## NbTaLiAgO6 [R3]
GGA-PBEsol results
ΔE_f: -2.33 eV atom⁻¹

## tantalum niobium nitride TaNb5N6 [P-6m2], at a pressure of 5 GPa
SevenNet-0 (machine-learned potential) results
average volume per atom: 10.7 Å³/atom

## CdRh2O4 [Fd-3m], on the lattice of ZnRh2O4
GGA-PBEsol results
hole effective mass (harmonic mean over directions): 2.206 m_0

## barium hydride chloride (BaHCl) [P6_3/mmc], cell parameters taken from SrHCl
PET-OMAD-S (machine-learned potential) results
lowest optical phonon frequency at Γ (imaginary shown as negative): -50.18 1/cm

## Ga2Si2O7 [Fd-3m], at 6 GPa
GGA-PBE results
hole effective mass (harmonic mean over directions): 1.457 m_0

## Ti5CN4 [Immm], uniaxial strain ε = -1.6% along [001]
GGA-PBE results
average volume per atom: 9.6 Å³/atom

## Sn4S5Se3 [Cm], under biaxial strain of -4.5% in the (100) plane, other dimensions fixed
PET-OMAD-S (machine-learned potential) results
E_strained − E_unstrained: 31.16 meV/atom
mean in-plane stress (negative in compression): -5.205 GPa

## K2TaNbO6 [P4/mmm]
MACE-MPA-0 (machine-learned potential) results
remark: without LO-TO splitting
highest optical phonon frequency at Γ: 801 1/cm

## lithium sodium fluoride Li4NaF5 [I4/mmm], +2.25% shear deformation between [001] and [100]
vdW-DF-cx results
E_strained − E_unstrained: 0.675 meV/atom
shear stress σ_s: 0.978 GPa

## NbZrCN [P4/mmm]
GGA-PBEsol results
electronic density of states near the Fermi level (within about 0.2 eV): 0.357 states/eV per atom
⟨v_F⟩: 7.897 10⁵ m/s

## Al2GaBN4 [P3m1], at a pressure of 12 GPa
MACE-MPA-0 (machine-learned potential) results
average volume per atom: 9.2 Å³/atom

## Ru3HgC [Pm-3m], on the lattice of Fe3HgC
DFT-LDA results
computed energy gap: 0.00 eV